DFT results

r2SCAN meta-GGA predicts that ScZr2Nb2Sn2Si in No. 46 has a net magnetic moment of 0.00 μB per atom.

r2SCAN meta-GGA gives the (0001) hexagonal Li3P surface an ionization potential of 3.07 eV.

r2SCAN+rVV10 predicts that the (01-15) Ag2BiIO6 surface in No. 148 (remark: may be polar) has a surface energy of 0.87 J/m².

HSE06 hybrid DFT gives B5C36N5 in No. 156 a computed band gap of 0.00 eV.

r2SCAN meta-GGA gives Ti3N in Cmmm a formation energy of -1.07 eV per atom.

r2SCAN+rVV10 gives Mn5CP2 in No. 12 a volume of 11.4 Å³ per atom.

DFT (PBEsol) gives the (212) surface of ScCoPd2 in P4/mmm a surface energy of 2.03 J/m².

r2SCAN meta-GGA predicts that Mo2Be6C5 in No. 166 has a density of 5.04 g/cm³, an energy above competing phases of 3 meV/atom and a cohesive energy of 5.80 eV/atom.

the RPA on formation and cohesion (on r2SCAN's orbitals) predicts that LuB3O6 in No. 72 has a formation energy by the RPA of -2.95 eV per atom and a cohesive energy by the RPA of 6.51 eV per atom.

r2SCAN+U gives NiSc2O5 in No. 15 a density of 4.68 g/cm³ and an energy above competing phases of 149 meV/atom.

r2SCAN meta-GGA gives V4MnFe3 in No. 229 a volume of 13.0 Å³ per atom.

r2SCAN meta-GGA predicts that Sr3Ni2O6 in No. 167 has a formation energy of -2.21 eV per atom.

r2SCAN meta-GGA gives NiPdB in Pmn21 (remark: the crystal is unstable) an energy given off on taking up solid S of 0.80 eV per S atom.

r2SCAN+U+rVV10 predicts that MnGeTeO6 in P-31c has a largest atomic moment of 4.33 μB, a magnetisation of 0.00 T and a lead of parallel spins over the best other order of -5 meV per magnetic atom.

r2SCAN+rVV10 predicts that BiCuVO6 in No. 162 has a density of 6.57 g/cm³, an energy above competing phases of 191 meV/atom, a cohesive energy of 4.64 eV/atom and a states at Fermi level of 0.09 per eV per atom.

r2SCAN meta-GGA predicts that Ta3C in R-3m has a density of 15.30 g/cm³, an energy above competing phases of 98 meV/atom, a cohesive energy of 8.30 eV/atom and a states at Fermi level of 0.44 per eV per atom.